[r²SCAN] CuLaY2 in P4mm (remark: without LO-TO splitting): highest-frequency Γ mode without LO–TO splitting = 132 cm^-1
[r²SCAN] Ca3N3Ta in Cmcm (remark: doubtful): static dielectric constant = 18.2
[r²SCAN] C3Ca4Ir2NPt2 in Fmmm: ΔE_f = -0.48 eV/atom
[HSE06] InNi2Pd in P4/mmm (remark: doubtful: it relaxed to a cell whose proportions differ from the given one's by over 8%): calculated VBM–CBM gap = 0.00 eV
[MACE-MPA-0 (machine-learned potential)] SRO (SrRuO3) in I4/mcm, uniaxial strain ∥ [001]: +2%, transverse dimensions constant: E(ε) − E(0) = 3.664 meV/atom, tension-positive uniaxial stress = 4.484 GPa
[r²SCAN] Al2In2NP3 in Pmm2: V/N = 20.0 Å3/atom
[PBEsol] Mg4SSe3 in Pm-3m: V/N = 19.5 Å3/atom
[SevenNet-0 (machine-learned potential)] Al2La4O in I4/mmm: minimum optical phonon frequency ω_min at the Γ point (imaginary modes negative) = -84.16 cm^-1
[PBEsol] GeSn in Pmna (remark: metallic, and in good metals electrons carry most of the heat; the lattice part leaves out scattering by electrons, so may be too high): minimum optical phonon frequency ω_min at the Γ point (imaginary modes negative) = 33.18 cm^-1, mean κ_lat (T = 300 K) = 9.828 W m⁻¹ K⁻¹, isotopically pure lattice thermal conductivity κ_pure at 300 K, averaged over x, y and z = 10.25 W m⁻¹ K⁻¹
[HSE06+D3(BJ)] Pt5S3Se5Te2 in P3m1 (remark: doubtful: it relaxed to a cell whose proportions differ from the given one's by over 8%): ΔE_f = -0.45 eV/atom
[MACE-MPA-0 (machine-learned potential)] CaIrLa in I4mm: minimum optical phonon frequency ω_min at the Γ point (imaginary modes negative) = 54.57 cm^-1
[SevenNet-0 (machine-learned potential)] CrMo3Nb2 in R-3m: ΔE_f = -0.09 eV/atom
[HSE06] C2GeMo4Sb in P-6m2: calculated VBM–CBM gap = 0.00 eV
[PBEsol] CsNaPRb in P63mc: ΔE_f = -0.24 eV/atom
[SevenNet-l3i5 (machine-learned potential)] TiTaMoRu in P4mm: V/N = 15.8 Å3/atom
[PET-OMAD-S (machine-learned potential)] Mo3NbRu2 in Amm2 (remark: without LO-TO splitting): highest-frequency Γ mode without LO–TO splitting = 241 cm^-1
[PET-OMat-S+D3(BJ) (machine-learned potential)] LiO2Ta in P63/mmc: stiffness matrix element C44 = 54.48 GPa, maximum phonon frequency at Γ (simulation cell) = 674.1 cm^-1, Poisson's ratio (Hill) = 0.233, speed of sound (longitudinal, polycrystalline) = 5.497 km/s, speed of sound (shear waves, polycrystal) = 3.242 km/s, elastic-constant Debye temperature T_D = 507.7 K
[optB88-vdW] Al2NbTi2 in Amm2 (remark: doubtful: it includes the strain energy of another functional's geometry): ΔE_f = -0.24 eV/atom
[Stillinger-Weber (force field)] Cd6Se3STe2 in C2: speed of sound (shear waves, polycrystal) = 2.172 km/s, elastic-constant Debye temperature T_D = 233.8 K
[r²SCAN] MgZn3STe3 in Pmm2: ΔE_f = -0.79 eV/atom
[PET-OMAD-S (machine-learned potential)] NbRuSi in P-6m2: V/N = 14.5 Å3/atom
[HSE06] Cd4S7Zn3 in R3m: calculated VBM–CBM gap = 2.31 eV
[r²SCAN] low-pressure magnesium boron nitride: calculated VBM–CBM gap = 1.83 eV
[rSCAN] SSeSr2 in R-3m (remark: doubtful: it includes the strain energy of another functional's geometry): ΔE_f = -2.40 eV/atom